First-principles data

1. dissociation of adsorbed SiHF$_{2}$ into adsorbed SiHF and F on the Ni/Si-terminated NiSi(111) surface: harmonic transition-state theory on RPBE//rev-vdW-DF2 (remark: the saddle has no imaginary mode on a rigid slab) 200 °C forward rate constant, log10(k/s⁻¹) 4.3, 300 °C forward rate constant, log10(k/s⁻¹) 5.7, 400 °C forward rate constant, log10(k/s⁻¹) 6.7, log10 of the reverse reaction rate per site in s⁻¹ at unit coverages and 300 °C 3.1
2. dissociation of adsorbed CH$_{3}$CH$_{2}$CH$_{2}$C into adsorbed CH$_{3}$CH$_{2}$CHC and H on Ru(10$\bar{1}$1): harmonic transition-state theory on optB88-vdW//rev-vdW-DF2 (remark: the same calculation in rev-vdW-DF2 missed its lab check on barriers) 200 °C forward rate constant, log10(k/s⁻¹) 8.1, 300 °C forward rate constant, log10(k/s⁻¹) 9.0, 400 °C forward rate constant, log10(k/s⁻¹) 9.7, log10 of the reverse reaction rate per site in s⁻¹ at unit coverages and 300 °C 7.8
3. dissociation of adsorbed CCCHCHCHCHCHO into adsorbed CHCHCHCHCHCC and O on Cu(111): harmonic transition-state theory on RPBE//rev-vdW-DF2 200 °C forward rate constant, log10(k/s⁻¹) -0.4, 300 °C forward rate constant, log10(k/s⁻¹) 2.0, 400 °C forward rate constant, log10(k/s⁻¹) 3.7, log10 of the reverse reaction rate per site in s⁻¹ at unit coverages and 300 °C 6.6
4. cyclo[CH$_{2}$CH$_{2}$CH$_{2}$CH$_{2}$CH]* → cyclo[CH$_{2}$CH$_{2}$CH$_{2}$CHCH]* + H* on Ir(211): harmonic transition-state theory on optB88-vdW//rev-vdW-DF2 (remark: the same calculation in rev-vdW-DF2 missed its lab check on barriers) 200 °C forward rate constant, log10(k/s⁻¹) 13.0, 300 °C forward rate constant, log10(k/s⁻¹) 13.0, 400 °C forward rate constant, log10(k/s⁻¹) 13.0, log10 of the reverse reaction rate per site in s⁻¹ at unit coverages and 300 °C 4.7